Calculated properties

NbSTe [P-3m1]
functional: LAK
D(E) averaged from about 0.2 eV below to about 0.2 eV above EF: 0.641 states/eV per atom